Calculated properties

When Cu$_{2}$HgSiTe$_{4}$ (space group I$\bar{4}$) is calculated with r2SCAN+rVV10, the net magnetic moment μ is 0.0 μB per atom.